formula  symmetry  method  remark  net moment [μB/atom]  measured
GdCd₄O(BO₃)₃  Cm, No. 8  rVV10  -  0.39  -
α-NiS  P63/mmc  PBE+D3  D3 may have made this false  0.00  -
zinc-blende CuF  -  MS2  -  0.04  -
pyrite-type MnTe₂  -  optB88-vdW  in its own antiferromagnetic order  0.00  -
PbTaSe₂  P6̄m2, No. 187  LAK  -  0.00  -
TaCl₃  C2/m, No. 12  MS2  -  0.00  -
C15 ZrFe₂  -  MS2  -  1.04  saturation moment per atom = 1.07 μB (C15, 4.2 K)
AlB2-type UB₂  -  MS2  -  0.00  -